Within r²SCAN, a neutral missing In atom (v$_{In}$) in cesium rubidium indium iodide (Cs$_{2}$RbInI$_{4}$) in #10 (calculated in a cell of 32 atoms) is found to have a total spin magnetic moment of the cell of 1 μB and a largest on-site spin moment of 0.167 μB.
Pb substituting for Ga (site 2 of 4) in In2Ga4P5As in P3m1 (25% Pb) was studied in EV93 (remark: doubtful: the moment doesn't fit the electron count, so bands are partly filled on this k-mesh), where its total spin magnetic moment of the cell equals 0.715 μB and its largest on-site spin moment equals 0.144 μB.
Mo substituting for Si in stannite Cu2ZnSiTe4 in I-42m (1 in 5) was studied in GGA-PBEsol, where its total spin magnetic moment of the cell equals 2 μB and its largest on-site spin moment equals 1.352 μB.
Within GGA-PBEsol, Hf substituting for Ca (6-fold site) in Ca4IrO6 in R-3c (1 in 16) is found to have a total spin magnetic moment of the cell of 2 μB and a largest on-site spin moment of 0.340 μB.
Within GGA-PBEsol, a vanadium dopant on a W site in a sheet of silver tungsten selenide (Ag$_{2}$WSe$_{4}$) (1-in-4 replacement) (remark: doubtful) is found to have a total spin magnetic moment of the cell of 0.499 μB and a largest on-site spin moment of 0.050 μB.
A P dopant on an O site (P$_{O}$) (site 1 of 4) in strontium gallium oxide (SrGa$_{4}$O$_{7}$) in #15 (1-in-14 replacement) was studied in LAK (remark: doubtful), where its total spin magnetic moment of the cell equals 0.500 μB and its largest on-site spin moment equals 0.175 μB.
Within HSE, Cu substituting for Ni in Co2Pd3Ni in Cm (1 in 6) (remark: doubtful: the cells may be in different spin or electronic states, so their differences needn't come from the stated change) is found to have a total spin magnetic moment of the cell of 37.34 μB and a largest on-site spin moment of 2.469 μB.
A Mg dopant on a Bi site (Mg$_{Bi}$) in calcium bismuth selenide (Ca$_{2}$Bi$_{2}$Se$_{5}$) in #164 (1-in-8 replacement) was studied in r2SCAN+D3(BJ)-ATM (remark: doubtful), where its total spin magnetic moment of the cell equals 0.000 μB and its largest on-site spin moment equals 0.000 μB.
Within GGA-PBEsol, neutral antisite Mn on the Ni sublattice (Mn$_{Ni}$) in calcium manganese nickel oxide (Ca$_{3}$MnNiO$_{6}$) in #167 (calculated in a cell of 44 atoms) (remark: not the ground state; doubtful: the moment doesn't fit the electron count, so bands are partly filled on this k-mesh) is found to have a total spin magnetic moment of the cell of 22.67 μB and a largest on-site spin moment of 4.022 μB.
Within optPBE-vdW, a neutral I vacancy (next to 6 Cs) in Cs3MnI5 in I4/mcm (36-atom cell) is found to have a total spin magnetic moment of the cell of 19 μB and a largest on-site spin moment of 4.119 μB.
Within HISS, neutral antisite Te on the Mn sublattice (Te$_{Mn}$) in manganese ditelluride (MnTe$_{2}$) in #63 (calculated in a cell of 24 atoms) is found to have a total spin magnetic moment of the cell of 3.144 μB and a largest on-site spin moment of 4.264 μB.
Within r²SCAN, a N dopant on an O site (N$_{O}$) (next to 1 Hf, 2 La and 1 Sr) in strontium lanthanum hafnium oxide (SrLa$_{2}$HfO$_{6}$) in #146 (1-in-18 replacement) is found to have a total spin magnetic moment of the cell of 1 μB and a largest on-site spin moment of 0.721 μB.
Within AK13, a Mn dopant on a Ga site (Mn$_{Ga}$) (site 1 of 3) in gallium telluride (Ga$_{7}$Te$_{10}$) in #155 (1-in-14 replacement) is found to have a total spin magnetic moment of the cell of 4 μB and a largest on-site spin moment of 4.331 μB.
Within vdW-DF, a Cd dopant on an In site (Cd$_{In}$) (site 3 of 3) in AlInPSb in #25 (1-in-6 replacement) (remark: doubtful) is found to have a total spin magnetic moment of the cell of 0.000 μB and a largest on-site spin moment of 0.000 μB.
Within GGA-PBEsol, a N dopant on an O site (N$_{O}$) (next to 2 Mg) in magnesium actinium oxide (MgAc$_{2}$O$_{4}$) in #139 (1-in-20 replacement) is found to have a total spin magnetic moment of the cell of 1 μB and a largest on-site spin moment of 0.572 μB.
Within r²SCAN, a N dopant on an O site (N$_{O}$) (site 2 of 2) in zinc chromium tin oxide (ZnCr$_{2}$SnO$_{6}$) in #146 (1-in-24 replacement) is found to have a total spin magnetic moment of the cell of 23 μB and a largest on-site spin moment of 2.590 μB.
Within r²SCAN, a neutral missing Sc atom (v$_{Sc}$) (site 2 of 2) in yttrium lutetium scandium oxide (YLuSc$_{2}$O$_{6}$) in #146 (calculated in a cell of 40 atoms) is found to have a total spin magnetic moment of the cell of 3 μB and a largest on-site spin moment of 0.616 μB.
A S dopant on a Cl site (S$_{Cl}$) in MgO$_{8}$Cl$_{2}$ in #14 (1-in-8 replacement) was studied in DFT-LDA, where its total spin magnetic moment of the cell equals 1 μB and its largest on-site spin moment equals 0.507 μB.
A P dopant on a S site (P$_{S}$) in Li$_{4}$SSe in #123 (1-in-4 replacement) was studied in PBEsol+SOC, where its total spin magnetic moment of the cell equals 0.991 μB, its largest on-site spin moment equals 0.283 μB and its maximum magnitude of the site-projected orbital moment equals 0.007 μB.
Within vdW-DF-C09, a N dopant on an O site (N$_{O}$) (5-fold site) in calcium titanium oxide (Ca$_{6}$TiO$_{8}$) in #225 (x_N = 12.5%) is found to have a total spin magnetic moment of the cell of 1 μB.
Within HSE, a Bi dopant on a Mn site (Bi$_{Mn}$) (12-fold site) in tetramanganese nitride (Mn$_{4}$N) in #221 (x_Bi = 3.12%) (remark: doubtful) is found to have a total spin magnetic moment of the cell of 31.47 μB and a largest on-site spin moment of 3.931 μB.
Neutral antisite Mn on the Fe sublattice (Mn$_{Fe}$) (next to 2 Mn and 6 Si) in manganese iron silicide (MnFeSi) in #156 (calculated in a cell of 36 atoms) was studied in DFT-LDA (remark: not the ground state; doubtful: the moment doesn't fit the electron count, so bands are partly filled on this k-mesh), where its total spin magnetic moment of the cell equals 14.22 μB and its largest on-site spin moment equals 2.125 μB.
A Ti dopant on a Sc site (Ti$_{Sc}$) in scandium bismuth selenide (ScBiSe$_{3}$) in #160 (x_Ti = 14.3%) was studied in vdW-DF2, where its total spin magnetic moment of the cell equals 0.999 μB and its largest on-site spin moment equals 0.762 μB.
The neutral Te self-interstitial (Te$_{i}$) in MnRaTeO$_{6}$ in #149 (calculated in a cell of 27 atoms) was studied in r2SCAN+rVV10, where its total spin magnetic moment of the cell equals 9 μB and its largest on-site spin moment equals 2.727 μB.